{"formula": "a Si dangling bond (backed by two Si and one O) near the interface of HfSiO4 on Si(001)", "case": "0.7 Å into the Si from interface 1, the upper (001) face of Si against HfSiO4, total charge 0, reaction: Si• + HF → Si-F + H", "xc": "r²SCAN+rVV10", "remark": "one path at one site in one model; not checked against measurements", "ΔE(∞), reactants and products each at infinite separation [eV]": -0.24}